Calculated properties

| Formula | Symmetry | Functional | Calculated energy gap [eV] |
|---|---|---|---|
| Cd2MgTe3 | Cc | HSE06 | 2.1 |
| stannite-type GaZn2CuS4 | - | r2SCAN | 1.7 |
| ZnCdSi2As4 | I-4 | HSE06 | 1.8 |
| MgCaBaAs2 | Cmc21 | DD-r2SCANH with spin-orbit coupling | 1.5 |